Calculated properties

Task: estimate the r²SCAN+rVV10 result for the band of the antisymmetric C-H stretch of CH3 bonded to Si (6 modes per cell) at the reacting site before the step O-SiMe3* + ZrCl4 → O-ZrCl3* + SiMe3Cl (earlier: SiMe3(NMe2) binds at O-H and loses NMe2 as HNMe2) on α-cristobalite SiO2(101) with 4.9 single silanols per nm² (1.6 nm² cell).
Answer: mean length of the stretching bonds 1.095 Å and Cartesian force constant between the bond's two atoms (along the bond) 30.0 eV/Å²